Calculated properties

| Compound | Symmetry | System | Method | Remark | Result |
|---|---|---|---|---|---|
| WIn₂Ba₃O₉ | P-3m1, No. 164 | V_Ba⁰ (site 1 of 2), 45-atom supercell, referenced to the pure elements | GGA-PBEsol | - | formation energy 8.36 eV |
| Cu₃Na₂KP₂ | R-3m, No. 166 | Hᵢ⁰, 32-atom supercell, referenced to the pure elements | r2SCAN meta-GGA | - | formation energy 0.78 eV |
| CrTi2ZrN4 | I4/mmm | neutral Zr vacancy, 32-atom cell | GGA-PBEsol | - | electronic density of states near the Fermi level (within about 0.4 eV) 0.373 states/eV per atom; spin polarization ratio near the Fermi energy 6.70 %; max. atomic spin moment m_s 2.117 μB |
| Sn₃Ni₂RhSc₃(10-10) surface | P-62m, No. 189 | 12.6 Å thick | BEEF-vdW | doubtful: it includes the strain energy of another functional's geometry | surface formation energy 1.43 J/m^2 |
| Ga3NP2 | Imm2 | - | HSE06 hybrid DFT | - | formation energy -0.38 eV/atom |
| InTi₄N₂S | P-6m2, No. 187 | - | HSE06 hybrid DFT | - | electronic density of states near the Fermi level (within about 0.4 eV) 0.386 states/eV per atom |
| SrV3O7 | Pmmn | Au substituting for V (10-fold site), 16.7% Au | r2SCAN meta-GGA | - | a-axis lattice constant 5.292 Å; cell length b 10.28 Å; unit-cell edge length c 5.717 Å; average distance from the dopant site to its nearest neighbor 1.870 Å; relative change in volume per atom 3.979 % |
| AlNbCN | P3m1 | Mo substituting for Nb (next to 1 C and 4 N), 1 in 12 | DFT-LDA | - | electronic density of states near the Fermi level (within about 0.4 eV) 0.172 states/eV per atom |
| In₅As₂Sb₃(11-20) surface | R-3m, No. 166 | 6.1 Å thick | HISS | doubtful: it includes the strain energy of another functional's geometry | surface formation energy 0.46 J/m^2 |
| CdAg₂GeSeTe₃(010) surface | Cm, No. 8 | 13.3 Å thick | HSE06 hybrid DFT | - | E_vac − E_VBM 5.61 eV |
| TiHfN₂(010) surface | Pmmn, No. 59 | 8.7 Å thick | r2SCAN meta-GGA | - | work function 2.21 eV |
| CaPtCuGa2 | I-4m2 | (100) surface, 4.1 Å film | GGA-PBEsol | - | work function 3.82 eV |
| Bi₄Zr₃Hf | Pmmn, No. 59 | V_Zr⁰ (next to 6 Bi, 1 Hf and 3 Zr), 32 atoms/cell | r²SCAN+SOC | - | electronic density of states near the Fermi level (within about 0.4 eV) 0.595 states/eV per atom |
| Mo₂FeCsO₈ | P-3, No. 147 | Fe_Mo⁰, 36 atoms/cell | AM05 | not the ground state | net magnetic moment of the simulation cell (spin only) 16.98 μB; max. atomic spin moment m_s 3.906 μB |
| hashemite (CrBaO₄) | - | (100) surface plane, 4.5 Å thick | r2SCAN meta-GGA | - | surface formation energy 0.44 J/m^2 |
| SrTaNO2 | I4cm | neutral O vacancy, 40-atom cell, from the pure elements | HSE06 hybrid DFT | doubtful: it includes the strain energy of another functional's geometry | formation energy 6.25 eV |
| Sc4Rh2AuCu | R-3m | (10-10) surface, 6.6 Å film | rev-vdW-DF2 | - | work function 3.60 eV |
| GaAlN2 | Cm | (010) surface, 6.3 Å film | HSE06@PBE | - | E_vac − E_VBM 6.72 eV |
| PbAuNaSe₂ | P-1, No. 2 | Seᵢ⁰, 30-atom supercell, referenced to the pure elements | GGA-PBEsol | - | formation energy 0.83 eV |
| TiSc₄O₄Se₄(100) surface | C2/m, No. 12 | 19.7 Å thick | r2SCAN meta-GGA | - | nearest-neighbor distance averaged over all atoms 2.228 Å; slab thickness d between the centres of the outermost atoms 18.51 Å; separation of the closest pair of atoms 1.861 Å |
| B2 RuSi | - | Pd_Ru, 1 in every 16 substituted | r²SCAN+SOC | - | electronic density of states near the Fermi level (within about 0.4 eV) 0.281 states/eV per atom |
| G-phase Al₁₂Mn | - | - | HSE06 hybrid DFT | - | electronic density of states near the Fermi level (within about 0.4 eV) 0.233 states/eV per atom |
| Ga₂ZnPdLa | I-4m2, No. 119 | - | SevenNet-0 (machine-learned potential) | - | V/N 19.9 Å3/atom |
| Mo₂SeTe₃ | P2/m, No. 10 | freestanding sheet, N = 2 layers | rVV10 | - | E_vac − E_VBM 5.19 eV |